Calculated properties

| formula | space group | theory | remark | total-energy difference E − E(ordered F-43m) [meV per atom] |
|---|---|---|---|---|
| CdPbPt | P-43m, cubic | RPBE | doubtful | 33.77 |
| BaSrRuTiO6 | P4/nmm | DFT (LDA) | doubtful: it includes the strain energy of another functional's geometry | 6.380 |
| KNbO6SrZr | P4/nmm, tetragonal | DFT-PBEsol | - | 26.26 |
| BaSrHfZrO6 | P4/nmm | DFT-r2SCAN | doubtful: it includes the strain energy of another functional's geometry | 0.504 |
| CsF6HgMnRb | P42/mmc, tetragonal | HSEsol | doubtful: it includes the strain energy of another functional's geometry | -65.45 |